{"compound": "α-cristobalite SiO2(101) with 4.9 single Si-OH groups per nm²", "system": "reaction O-MoOCl3* + H2O → O-MoOCl2(OH)* + HCl (co-reactant's ligand exchange; following O-H* + MoOCl4 → O-MoOCl3* + HCl; the grafted Mo is bonded to one O of the surface), 1.63 nm² cell", "method": "transition-state theory on RPBE//r2SCAN+rVV10", "remark": "r2SCAN+rVV10 missed its lab check on barriers; the products lie above the transition state", "log10 r (r in s⁻¹ per free site), from the gas phase at 1 Torr and 100 °C": 0.6, "log10 r (r in s⁻¹ per free site), from the gas phase at 1 Torr and 200 °C": 0.7, "log10 r (r in s⁻¹ per free site), from the gas phase at 1 Torr and 300 °C": 0.7, "log10 r (r in s⁻¹ per free site), from the gas phase at 1 Torr and 400 °C": 0.8, "log10 of the rate coefficient in s⁻¹ for crossing the barrier out of the adsorbed state at 100 °C": 6.1, "log10 of the rate coefficient in s⁻¹ for crossing the barrier out of the adsorbed state at 200 °C": 7.3}
{"compound": "otherwise H-saturated Si(001)(2×1) containing rebonded SB steps", "system": "reaction H2O(g) → OH* + H* (dissociative adsorption) at the two atoms of the upper terrace's last dimer (bare Si and bare Si), 4.73 nm² cell", "method": "transition-state theory on HSE06-D3(BJ)//r2SCAN+rVV10", "remark": "r2SCAN+rVV10 missed its lab check on barriers", "log10 r (r in s⁻¹ per free site), from the gas phase at 1 Torr and 600 °C": 4.7, "log10 r (r in s⁻¹ per free site), from the gas phase at 1 Torr and 800 °C": 4.3, "log10 r (r in s⁻¹ per free site), from the gas phase at 1 Torr and 1000 °C": 4.0, "log10 of the rate coefficient in s⁻¹ for crossing the barrier out of the adsorbed state at 400 °C": 11.8, "log10 of the rate coefficient in s⁻¹ for crossing the barrier out of the adsorbed state at 600 °C": 12.0, "log10 of the rate coefficient in s⁻¹ for crossing the barrier out of the adsorbed state at 800 °C": 12.1}
{"compound": "(2×1)-reconstructed Ge(100) surface with each dimer atom capped by a single H", "system": "etch step (*Ge)2(*GeH)GeH + HBr(g) → (*Ge)2(*GeH)GeBr + H2(g) (HBr replacing H), 1.28 nm² cell", "method": "transition-state theory on HSE06-D3(BJ)//r2SCAN+rVV10", "remark": "r2SCAN+rVV10 missed its lab check on barriers; a lower path may exist", "log₁₀ of the barrier-crossing rate (s⁻¹ per free site) from the gas phase at 25 °C and 1 Torr": -11.4, "log₁₀ of the barrier-crossing rate (s⁻¹ per free site) from the gas phase at 250 °C and 1 Torr": -5.0, "log₁₀ of the barrier-crossing rate (s⁻¹ per free site) from the gas phase at 600 °C and 1 Torr": -1.5, "common logarithm of the rate coefficient in s⁻¹ for crossing the barrier from the adsorbed state at 25 °C": -6.4, "common logarithm of the rate coefficient in s⁻¹ for crossing the barrier from the adsorbed state at 250 °C": 1.8, "common logarithm of the rate coefficient in s⁻¹ for crossing the barrier from the adsorbed state at 600 °C": 6.2}
{"compound": "monolayer MoS2, with one top S in 16 missing", "system": "etch step CHF3(g) → CHF2 (on 1 S) + F (on 2 Mo) (CHF3 breaking its C-F bond), 1.40 nm² cell", "method": "transition-state theory on r2SCAN+rVV10", "remark": "not checked against measurements", "log10 r (r in s⁻¹ per free site) from the gas phase at 1 Torr, 25 °C": -19.4, "log10 r (r in s⁻¹ per free site) from the gas phase at 1 Torr, 250 °C": -9.9, "log10 r (r in s⁻¹ per free site) from the gas phase at 1 Torr, 600 °C": -4.6, "log10 of the unimolecular rate constant in s⁻¹ at 25 °C, adsorbed state to transition state": -12.8, "log10 of the unimolecular rate constant in s⁻¹ at 250 °C, adsorbed state to transition state": -2.0}
{"compound": "β-Si3N4(0001) with 6.0 NH2 and 6.0 NH per nm²", "system": "etch step (*N)2(*NH)SiBr + HF(g) → (*N)2(*NH)SiF + HBr(g) (HF replacing Br), 1.50 nm² cell", "method": "transition-state theory on HSE06-D3(BJ)//r2SCAN+rVV10", "remark": "r2SCAN+rVV10 missed its lab check on barriers", "log₁₀ of the barrier-crossing rate (s⁻¹ per free site) from the gas phase at 250 °C and 1 Torr": -5.7, "log₁₀ of the barrier-crossing rate (s⁻¹ per free site) from the gas phase at 600 °C and 1 Torr": -2.0, "common logarithm of the rate coefficient in s⁻¹ for crossing the barrier from the adsorbed state at 25 °C": -13.4, "common logarithm of the rate coefficient in s⁻¹ for crossing the barrier from the adsorbed state at 250 °C": -1.8, "common logarithm of the rate coefficient in s⁻¹ for crossing the barrier from the adsorbed state at 600 °C": 4.4}
{"compound": "(2×1)-reconstructed Si0.5Ge0.5(100) surface with each dimer atom terminated by one hydrogen atom", "system": "etch step (*GeH)(*Si)2SiH + HF(g) → (*GeH)(*Si)SiHF + *SiH (HF breaking the Si-Si back bond), at the Si that starts bonded to H at 1.49, Si at 2.35, Si at 2.36 and Ge at 2.46 Å, whose 2.36 Å bond breaks, 1.22 nm² cell", "method": "transition-state theory on HSE06-D3(BJ)//r2SCAN+rVV10", "remark": "r2SCAN+rVV10 missed its lab check on barriers; one random arrangement of the alloy", "log₁₀ of the barrier-crossing rate (s⁻¹ per free site) from the gas phase at 25 °C and 1 Torr": -21.8, "log₁₀ of the barrier-crossing rate (s⁻¹ per free site) from the gas phase at 250 °C and 1 Torr": -11.0, "log₁₀ of the barrier-crossing rate (s⁻¹ per free site) from the gas phase at 600 °C and 1 Torr": -5.1, "common logarithm of the rate coefficient in s⁻¹ for crossing the barrier from the adsorbed state at 25 °C": -15.8, "common logarithm of the rate coefficient in s⁻¹ for crossing the barrier from the adsorbed state at 250 °C": -3.9}
{"compound": "pristine monoclinic ZrO2(-111)", "system": "etch step *Zr + *OH + HCl(g) → *Zr-Cl + H2O(g) (HCl turning OH into H2O; once the site has reacted with 1 HCl), 1.33 nm² cell", "method": "transition-state theory on rev-vdW-DF2//r2SCAN+rVV10", "remark": "not checked against measurements; the products lie above the transition state", "log10 r (r in s⁻¹ per free site) from the gas phase at 1 Torr, 600 °C": 4.7, "log10 of the unimolecular rate constant in s⁻¹ at 25 °C, adsorbed state to transition state": 11.4, "log10 of the unimolecular rate constant in s⁻¹ at 250 °C, adsorbed state to transition state": 11.8, "log10 of the unimolecular rate constant in s⁻¹ at 600 °C, adsorbed state to transition state": 12.1}